Calculated properties

Compound; System; Theory; Remark; in-plane lattice parameter a constrained to the monolayer value [Å]; per-interface interlayer cohesive energy [meV/Å^2]; Electrostatic potential step Δφ across the slab (vacuum above minus below) [mV]; 2D polarization P_z (+z upward, normal to the layers) [pC/m]
5-layer WS₂ slab with the stacking sequence AbA-BcB-AbA-BaB-AbA; sites lettered from the bottom, anions in capitals; optB86b-vdW; not checked against measurements; 3.168; 25.26; 0.1; 0.001